RPBE//rev-vdW-DF2 gives CH2CHCH2* + O* → CH2CHCH* + OH* on Rh(211) (remark: not checked against measurements) a reaction energy at infinite separation of the adsorbed species of 0.43 eV. r2SCAN meta-GGA gives Ru_i in ferroelectric lithium tantalate in R3c, #161 (remark: the spin is unsure; a lower state may be missing) a N_unpaired (q = +6) of 2, a N_unpaired (q = +5) of 3, a N_unpaired (q = +4) of 2, a N_unpaired (q = +3) of 1, a N_unpaired (q = +2) of 0.0 and a N_unpaired (q = +1) of 1. DD-RSH-CAM gives Ni_i in hexagonal boron nitride a dNN(Ni–N) at q = +2 of 2.20 Å, a dNN(Ni–N) at q = +1 of 2.23 Å, a dNN(Ni–N) at q = 0 of 1.94 Å and a dNN(Ni–B) at q = -2 of 2.00 Å. r²SCAN-D4//ωB97X-D3(BJ) gives the gas-phase complex formed by MoOF4 and Si(OH)(NH2)3 before they react to give MoO(OSi(NH2)3)F3 with loss of HF (singlet; second reactant: a molecular model of a silanol on nitride; surface modeled: silicon nitride) (remark: not checked against measurements) a relative enthalpy ΔH at 298 K (isolated reactants taken as zero) of -100.2 kJ mol⁻¹. r2SCAN meta-GGA gives O_i in ZB gallium(III) arsenide (charge 0, C1 symmetry, atom: the defect's O, with 1 As and 1 Ga as neighbours) an As–O–Ga bond angle of 135 °. RPBE//rev-vdW-DF2 gives the reaction Ir(CH2CHCH2)3(g) + AlH3(N(CH3)3)(g) → IrAl(s) + 11/2 C2H4(g) + HCN(g) + 2 H2(g) (remark: this method missed its lab check, putting depositions too far uphill) a ΔE_rxn (electronic) of -0.42 eV, a reaction free energy ΔG(T = 200 °C, pi = 1 bar for each gas) of -5.66 eV, a reaction free energy ΔG(T = 300 °C, pi = 1 bar for each gas) of -6.64 eV and a reaction free energy ΔG(T = 400 °C, pi = 1 bar for each gas) of -7.61 eV. HSE06 hybrid DFT predicts that an O dangling bond (backed by one Si) near the interface of SiO2 on Si0.75Ge0.25(110) strained to Si (5.8 Å deep in a-SiO2, measured from interface 1) (remark: one site in one model) has a total spin moment in charge state -1 of 0.00 μB, a shortest interatomic distance from the O atom to a bonded neighbour, Si, charge state -1 of 1.585 Å and a q_IAO(O), charge state -1 of -0.94 e. r²SCAN+rVV10 gives a perovskite cell of 4 SrTiO3 units with co-substitution of 1 Ti by Nb and 1 O by N (stress-free P4 cell, most stable ordering found, pseudocubic frame with a ≤ b ≤ c) (remark: not checked against measurements; functionals disagree on whether it's polar; omits the quantum motion that keeps real SrTiO3 non-polar; includes local shifts around the defects) an avg. Ti polar shift ∥ a of 0.000 Å, a mean Ti polar displacement along the b axis of 0.000 Å and a mean Ti polar displacement ⟨uc⟩ of 0.124 Å.